| Crystal | Space group | System | Method | Remark | Work function [eV] |
|---|---|---|---|---|---|
| tetragonal AlCo2Si(110) slab | P4/mmm | thickness t = 15.2 Å | DFT (LDA) | - | 5.12 |
| orthorhombic AgSrBa2(010) slab | Pnma | thickness t = 16.6 Å | DFT (r2SCAN) | - | 2.28 |
| tetragonal NiCoBaP2(100) slab | I-4m2 | thickness t = 7.6 Å | hybrid DFT (HSE06) | - | 3.57 |
| rhombohedral CuAu2Sr(10-10) slab | R-3m | thickness t = 3.8 Å | hybrid DFT (HSE06) | - | 4.43 |
| cubic PtRuP(110) slab | F-43m | thickness t = 7.8 Å | r2SCAN+SOC | - | 4.83 |
| cubic Al2NiPt(110) slab | Fm-3m | thickness t = 6.3 Å | DFT (PBEsol) | - | 4.81 |
| cubic Ga3Y(111) slab | Pm-3m | thickness t = 12.2 Å | DFT (r2SCAN) | - | 3.90 |
| tetragonal Au8Ir(110) slab | I4/mmm | thickness t = 18.2 Å | DFT (r2SCAN) | - | 5.14 |
| Ir3Cu4Al3 | P2/m | (100) surface, 22.5 Å film | SOGGA | doubtful: the cells may differ in a second way, such as a distortion that only some of them made, so their differences needn't come from the stated change | 4.59 |
| triclinic Mo6Nb2Ti(010) slab | P-1 | thickness t = 13.3 Å | DFT (r2SCAN) | - | 4.48 |
| tetragonal InZn3Ca4(100) slab | I4/mmm | thickness t = 10.4 Å | N12 | - | 2.89 |
| ZrIr | Cmcm | (001) surface, 4.3 Å film | hybrid DFT (HSE06) | - | 3.88 |
| CuAgCaSi2 | - | film, in (100) orientation,, roughly 8 Å in thickness, outermost Ag sites occupied by Cd | HISS | - | 4.07 |
| tetragonal Al4NiIrRu4(110) slab | P4mm | thickness t = 4.1 Å | DFT (LDA) | - | 5.06 |
| cubic PdBi2(110) slab | Fm-3m | thickness t = 11.9 Å | r2SCAN+SOC | - | 4.17 |
| orthorhombic Ga2InSb3(010) slab | C2221 | thickness t = 9.4 Å | DFT (r2SCAN) | doubtful: the cells may differ in a second way, such as a distortion that only some of them made, so their differences needn't come from the stated change | 4.21 |